DFT results

| crystal | space group | case | method | remark | result | experimental value |
|---|---|---|---|---|---|---|
| Ti₂₁W₂O₄₈ | P222 | - | r²SCAN+U | - | incompressibility 171 GPa | - |
| Al₂SiO₄F₂ | Pnma | - | r²SCAN | - | ΔE_f -3.43 eV/atom | formation enthalpy -3084.5 kJ/mol (topaz, 298.15 K) |
| Cu2(HCO3)(NO3)3 | P-1 | - | r²SCAN+U+rVV10 | - | density 3.01 g cm⁻³ | - |
| Pd5ZnAl5 | P3m1 | - | r²SCAN | - | ΔE_f -0.78 eV/atom | - |
| Ba₁₂Zn₁₂ZrTiS₂₈ | I4/m | - | r²SCAN | - | high-frequency dielectric constant ε_∞ (r2SCAN) 5.65 | - |
| Ni₃Ga₂Si₄(101) surface | Immm | sites: 2 | RPA, on RPBE's structures | - | RPA adsorption energy of H -0.20 eV; CO adsorption energy (RPA) -0.43 eV; RPA adsorption energy of H relative to that of CO 0.22 eV | - |
| Cr₃Ru₂CdGe(001) surface | P4/nmm | - | r²SCAN | - | surface energy γ 0.90 J/m² | - |
| ordered Ge₀.₇₅Si₀.₂₅O₂ | P4̄2₁m | - | r²SCAN | - | incompressibility 266 GPa | - |
| SiO(SO₄) | P2₁2₁2₁ | - | derived from a search for surface states (r²SCAN) | - | semi-local surface gap normalised to the bulk value, E_g,surf/E_g,bulk 78 % | - |
| ZnAl | R-3m | - | r²SCAN | - | modulus of rigidity 36 GPa; Young's modulus E 95 GPa | - |
| chalcopyrite lithium aluminum telluride(101) surface | - | against: water | r²SCAN+rVV10 | from the mean of two faces 0.9 eV apart; about 0.3 eV more on a face of like energy | semilocal ionisation potential IP = E_vac − E_V 5.61 eV; electron affinity χ from a semilocal functional 2.94 eV | - |
| In2GaTe3 | C2/m | (20-1) surface | r²SCAN | - | surface energy γ 0.03 J/m² | - |
| delafossite AuAlO₂ | R3̄m | - | r²SCAN | - | cell volume per atom 11.1 A^3/atom | - |
| ScH₂Br(100) surface | P2₁/c | - | r²SCAN | - | IP 6.60 eV | - |
| orthorhombic GeS2 | Fdd2 | Ga on Ge's site | the study of a defect (r²SCAN+rVV10, against HSE06's band edges, with one trapped carrier's self-interaction removed) | - | defect formation enthalpy at mid-gap E_F under the growth conditions most favourable to the defect 0.35 eV | - |
| NiP4 | P21/c | - | r²SCAN | - | density 4.02 g cm⁻³; energy relative to competing phases 42 meV atom⁻¹; cohesive energy E_c 3.86 eV/atom; N(E_F) 0.46 per eV per atom | - |
| L12-ordered CuAu₃ | - | - | r²SCAN | - | total magnetic moment per atom 0.00 μB per atom | - |
| Ni2AlB2 | Cmmm | - | r²SCAN | - | cell volume per atom 9.1 A^3/atom | - |
| orthorhombic lithium indium diselenide | - | - | r²SCAN | - | high-frequency dielectric constant ε_∞ (r2SCAN) 5.31 | - |
| FeZr6Br12 | R-3 | - | r²SCAN+rVV10 | - | modulus of rigidity 19 GPa; Young's modulus E 47 GPa | - |
| VCoSi | Pnma | - | r²SCAN | - | total magnetic moment per atom 0.00 μB per atom | - |
| ScIrO3 | R-3 | - | r²SCAN | - | modulus of rigidity 70 GPa; Young's modulus E 189 GPa | - |
| Sr₄Ti₃Nb₂O₁₅ | R3̄m | - | r²SCAN | - | total magnetic moment per atom 0.00 μB per atom | - |
| In₃TaS₄ | I4̄3m | - | HSE06 with spin-orbit coupling where it matters, averaged at 300 K, over all directions | - | average effective mass of holes with the HSE06 hybrid functional 2.96 mₑ | - |
| ZnNi9O10 | P-1 | - | r²SCAN+U | - | cell volume per atom 9.2 A^3/atom | - |
| Sc₂ZrRe₃Os₂ | R3̄m | - | r²SCAN | - | total magnetic moment per atom 0.00 μB per atom | - |
| Ba₂Zn(BO₃)₂ | R3̄m | - | r²SCAN | - | hydrogenic donor binding energy 57.0 meV; a_B* of a hydrogen-like donor 9.8 angstrom; total (electronic + ionic) dielectric constant ε_0 for screening of a point charge 13.1 | - |
| MgMn₃Au₂Te₁₂ | P2/m | - | r²SCAN | - | modulus of rigidity 18 GPa; Young's modulus E 45 GPa | - |
| LuAc₂AlO₆ | R3̄ | - | HSE | - | calculated minimum vertical gap between the valence and conduction bands 6.03 eV; calculated energy gap including spin-orbit interaction 5.95 eV | - |
| AuHg2 | P63/mmc | - | r²SCAN+rVV10 | - | ΔE_f 0.09 eV/atom | - |
| TiWAl₂ | I4/mmm | - | r²SCAN | - | cell volume per atom 15.4 A^3/atom | - |
| Tl2Ba5Mn5(SO4)12 | P2 | - | r²SCAN+U | - | Young's modulus E 59 GPa | - |